Crystal; Symmetry; Case; Functional; Result
Zn2Ti2O5; P2_1/m; -; r²SCAN+U; "density 5.25 g/cm³; energy above competing phases 161 meV/atom"
NiSnSb2S6; P2_1/c; non-spin-polarized; r²SCAN+rVV10; "density 4.66 g/cm³; cohesive energy 3.58 eV/atom"
TaSi; P-6m2; -; DFT (r2SCAN); "density 10.95 g/cm³; energy above competing phases 326 meV/atom; cohesive energy 6.57 eV/atom; states at Fermi level 0.37 per eV per atom"
Th2Tc3Fe; C2/m; non-spin-polarized; DFT (r2SCAN); "density 12.12 g/cm³; cohesive energy 5.84 eV/atom; states at Fermi level 1.316 per eV per atom"